- zirconium at the coincidence-lattice interface between Ru(0001) and the Si-terminated (111) face of cubic 3C-SiC, 1 solute per 0.76 nm², 4:3 surface unit cell match, twist angle 30°, SiC strain 1.4% and 1.4%: DFT (r2SCAN) (remark: not checked against measurements; an idealized interface, with no sites tried inside the SiC; a lower, rearranged form on a fracture surface isn't counted; includes a transfer of charge that parted faces wouldn't have) surface segregation energy, substitutional solute in bulk Ru to the SiC fracture surface, negative if bound 0.13 eV
- Pd at the Ru(0001)/TiN(111) coincidence interface with Ti-terminated TiN, 1 solute per 1.01 nm², 16:13 surface unit cell match, twist angle 13.9°, TiN strain 0.3% and 0.3%: DFT (r2SCAN) (remark: not checked against measurements; an idealized interface, with no sites tried inside the TiN; the conductor would break within itself first) surface segregation energy, substitutional solute in bulk Ru to the Ru fracture surface, negative if bound -0.84 eV
- In at the Ru(0001)/β-Si₃N₄(0001) coincidence interface, 1 solute per 1.58 nm², 25:3 surface unit cell match, twist angle 30°, Si₃N₄ strain 2.6% and 2.6%: DFT (r2SCAN) (remark: not checked against measurements; an idealized interface, with no sites tried inside the Si3N4; may not be fully relaxed; the fracture surfaces are metastable) surface segregation energy, substitutional solute in bulk Ru to the Ru fracture surface, negative if bound -2.66 eV
- S at the Σ13 (31-40)[0001] symmetric tilt grain boundary in hcp Ru, one solute atom per 0.83 nm²: DFT (r2SCAN) (remark: not checked against measurements; the host has moments that may be an artifact) E(solute at its most stable site on either fracture surface) − E(solute on a substitutional site in bulk Ru) -5.28 eV